At the r²SCAN level, NiMn₂Se₄ in C2/m shows a ΔEf of -0.64 eV atom⁻¹. According to r²SCAN, HfNi15Zn4 in P4/mmm has a ΔEf of -0.18 eV atom⁻¹. According to r²SCAN, Pd15In4Bi in P4/mmm has a ΔEf of -0.44 eV atom⁻¹. At the r²SCAN+rVV10 level, ordered RbLiSe₀.₅S₀.₅ in P4mm shows a ΔEf of -1.40 eV atom⁻¹. At the r²SCAN level, RhV₂S₄ in C2/m shows a ΔEf of -1.03 eV atom⁻¹. According to r²SCAN+U, MgNi₂O₄ in Pbcm has a ΔEf of -1.53 eV atom⁻¹. At the r²SCAN level, TlNbO(P₂O₇) in P2₁/c shows a ΔEf of -2.40 eV atom⁻¹. At the r²SCAN level, LiLaBiH in P4/nmm shows a ΔEf of -0.92 eV atom⁻¹.